DFT results

Q: What does SevenNet-l3i5 (machine-learned potential) give for Al2RuLa3O9 (P4/mmm)?
A: The frequency of the lowest Γ-point optical mode (negative values denote imaginary frequencies) is -100.3 1/cm.

Task: estimate the DFT-PBEsol result for a two-dimensional (2D) nanosheet of Sn2GeSe6 (+1.5% in-plane biaxial strain).
Answer: frequency of the lowest Γ-point optical mode (negative values denote imaginary frequencies) 56.37 1/cm

Q: What does PET-OMat-S (machine-learned potential) give for Cr4NiMgO8 (F-43m)?
A: The frequency of the lowest Γ-point optical mode (negative values denote imaginary frequencies) is 191.8 1/cm.

Task: estimate the rev-vdW-DF2 result for TiO2 (P3221) (-1.6% biaxial strain in the (0001) plane).
Answer: frequency of the lowest Γ-point optical mode (negative values denote imaginary frequencies) 56.06 1/cm

Q: What does PET-OMat-S (machine-learned potential) give for SrZrAl8 (C2/m)?
A: The frequency of the lowest Γ-point optical mode (negative values denote imaginary frequencies) is 44.21 1/cm.

Q: What does SevenNet-l3i5 (machine-learned potential) give for Ga3NPAs (P3m1)?
A: The frequency of the lowest Γ-point optical mode (negative values denote imaginary frequencies) is 37.53 1/cm.

Task: estimate the EAM (force field) result for AuPtFe6 (P4/mmm).
Answer: frequency of the lowest Γ-point optical mode (negative values denote imaginary frequencies) 84.10 1/cm

Q: What does rSCAN give for Ca3CTe (Pm-3m)?
A: The frequency of the lowest Γ-point optical mode (negative values denote imaginary frequencies) is 71.40 1/cm.

Q: What does PBE+D3(BJ) give for chair graphane (CH) (+1.5% [11-20]/[1-100] shear strain)?
A: The frequency of the lowest Γ-point optical mode (negative values denote imaginary frequencies) is 1123 1/cm and the ⟨ε∞⟩ is 3.498.

Q: What does GFN1-xTB (tight binding) give for ZrSe2 (zirconium diselenide) (P-3m1) (under uniaxial strain of -2% in the [1-100] direction) (remark: doubtful: it relaxed to a cell whose proportions differ from the given one's by over 8%)?
A: The frequency of the lowest Γ-point optical mode (negative values denote imaginary frequencies) is 127.6 1/cm.

Q: What does vdW-DF2 give for ordered KCl0.5Br0.5 (R-3m) (-3% biaxial strain parallel to (0001), zero out-of-plane strain)?
A: The frequency of the lowest Γ-point optical mode (negative values denote imaginary frequencies) is 99.96 1/cm.

Q: What does PET-MAD-S 1.6+D3(BJ) (machine-learned potential) give for As4SSe3I4 (Pm)?
A: The frequency of the lowest Γ-point optical mode (negative values denote imaginary frequencies) is -59.95 1/cm.